PET-OMat-S (machine-learned potential) gives PbVNAs [P3m1, No. 156] a lowest optical phonon at the zone centre (negative if imaginary) of 22.73 cm⁻¹. PBE predicts that HfTiC2 [P4/mmm, No. 123] has a lowest optical phonon at the zone centre (negative if imaginary) of 217.5 cm⁻¹. MACE-MPA-0 (machine-learned potential) gives In2GaAlO6 [Cm, No. 8] a lowest optical phonon at the zone centre (negative if imaginary) of -72.03 cm⁻¹. PBEsol gives WC-type NbN (+2% (0001) biaxial strain) a lowest optical phonon at the zone centre (negative if imaginary) of 499.5 cm⁻¹. PBE predicts that BaPbSn2O6 [P4/mmm, No. 123] has a lowest optical phonon at the zone centre (negative if imaginary) of -81.39 cm⁻¹. LDA gives rutile-type SiO2 a lowest optical phonon at the zone centre (negative if imaginary) of 216.4 cm⁻¹ and a mean electronic relative permittivity of 3.421. When SiO2 (amorphous) is measured, the electronic permittivity is 2.1. PBEsol predicts that w-InN (-0.75% uniaxial deformation along [1-100]) has a lowest optical phonon at the zone centre (negative if imaginary) of 82.90 cm⁻¹. PET-OMat-S (machine-learned potential) predicts that Cu3Co2Ni3 [P-4m2, No. 115] has a lowest optical phonon at the zone centre (negative if imaginary) of 134.6 cm⁻¹. r²SCAN+rVV10 gives BiTeCl [P6_3mc, No. 186] (+2% (0001) biaxial strain) a lowest optical phonon at the zone centre (negative if imaginary) of 20.32 cm⁻¹. PBEsol predicts that hexagonal PtPb has a lowest optical phonon at the zone centre (negative if imaginary) of 73.61 cm⁻¹. PBE gives IrPtSi2 [Pmn2_1, No. 31] a lowest optical phonon at the zone centre (negative if imaginary) of 58.46 cm⁻¹. PET-MAD-S 1.6 (machine-learned potential) predicts that CdSn4S2Te3 [I4mm, No. 107] has a lowest optical phonon at the zone centre (negative if imaginary) of -117.4 cm⁻¹. PET-OMat-S (machine-learned potential) predicts that TiNbCrN3 [Imm2, No. 44] has a lowest optical phonon at the zone centre (negative if imaginary) of -132.4 cm⁻¹. MACE-MPA-0 (machine-learned potential) predicts that Ag3Au3Sn2 [P-6m2, No. 187] has a lowest optical phonon at the zone centre (negative if imaginary) of 28.62 cm⁻¹. PET-MAD-S 1.6 (machine-learned potential) predicts that Sr4AlSbO8 [C2/m, No. 12] has a lowest optical phonon at the zone centre (negative if imaginary) of 106.3 cm⁻¹. PET-OMAD-S (machine-learned potential) gives Ca6Sb3Br2Cl [P31m, No. 157] a lowest optical phonon at the zone centre (negative if imaginary) of 52.73 cm⁻¹.